DFT results

crystal & case & functional & remark & result \\
\hline
amorphous In-Ga-Zn-O (In:Ga:Zn = 1:3:2) & H on metal at an O vacancy holding one H (charge -1; with two electrons trapped on metals) & LAK on r²SCAN geometries & such values missed their lab check, which had only other elements; a learned potential made the glass; some sites may ionize in a larger cell; some sites aren't minima in HSE06; some sites include a lasting rearrangement of the glass; most sites are probably less stable than at charge +1 & ²H C_Q magnitude (mean of 26 sites) 0.069 MHz; magnitude of the ²H NQCC C_Q, lowest of 26 sites 0.038 MHz; largest absolute ²H quadrupole coupling constant C_Q among 26 sites 0.090 MHz; site-to-site variation in the absolute ²H quadrupole coupling constant C_Q (1σ, 26 sites) 0.015 MHz; average absolute quadrupolar coupling constant C_Q of H-2, 6 sites bonded to 1 Ga 0.080 MHz; ²H NQCC magnitude abs(C_Q), averaged over the 9 sites where it is bonded to 1 Ga and 1 Zn 0.071 MHz \\
amorphous In-Ga-Zn oxide (In:Ga:Zn = 1:1:2) & hydroxyl's H at interstitial H (charge +1) & LAK on r²SCAN geometries & such values missed their lab check, which had only other elements; a learned potential made the glass; some sites include a lasting rearrangement of the glass & ²H C_Q magnitude (mean of the 3 sites on O bonded to 1 In and 1 Ga) 0.214 MHz; size of the quadrupole coupling C_Q of ²H (mean over the 3 sites where its O is bonded to 1 In, 1 Ga and 1 Zn) 0.215 MHz; ²H C_Q magnitude (mean of the 9 sites on O bonded to 1 In and 2 Zn) 0.224 MHz; ²H quadrupole coupling constant magnitude C_Q averaged over the 3 sites where the parent O is coordinated by 3 Zn 0.259 MHz \\